Simulation summary

Q: What does harmonic transition-state theory on r²SCAN+rVV10//rev-vdW-DF2 give for cyclo[C(C)CHCHCHCHCH]* → CHCHCHCHCHCC* on Mo(110) (remark: the same calculation in rev-vdW-DF2 missed its lab check on barriers)?
A: The log₁₀ of the forward rate constant kf (s⁻¹) at 200 °C is 5.1, the log₁₀ of the forward rate constant kf (s⁻¹) at 300 °C is 6.5, the log₁₀ of the forward rate constant kf (s⁻¹) at 400 °C is 7.5 and the log10 kb(300 °C) in s⁻¹, backward reaction is 1.6.

Task: estimate the harmonic transition-state theory on optB88-vdW//rev-vdW-DF2 result for the reaction Ru(CH2C(CH)CH2)(cymene)* → Ru(cymene)* + CH2C(CH)CH2* on Ru(0001) (cymene: p-cymene) (remark: the same calculation in rev-vdW-DF2 missed its lab check on barriers).
Answer: log₁₀ of the forward rate constant kf (s⁻¹) at 200 °C 8.9, log₁₀ of the forward rate constant kf (s⁻¹) at 300 °C 9.6, log₁₀ of the forward rate constant kf (s⁻¹) at 400 °C 10.1 and log10 kb (s⁻¹ per site, unit coverages) at 300 °C 10.1

Q: What does harmonic transition-state theory on rev-vdW-DF2 give for the reaction HCOOH* → CHOH* + O* on Rh(111) precovered with 6.0 CO per nm² (1.01 nm² cell) (remark: this method missed its lab check on clean surfaces' barriers)?
A: The log₁₀ of the forward rate constant kf (s⁻¹) at 200 °C is -2.0, the log₁₀ of the forward rate constant kf (s⁻¹) at 300 °C is 0.4, the log₁₀ of the forward rate constant kf (s⁻¹) at 400 °C is 2.0, the log10 kb (s⁻¹ per site, unit coverages) at 300 °C is 6.5 and the log10 of the probability of reaction per impinging gas molecule at 300 °C, provided the layer does not block it is -7.7.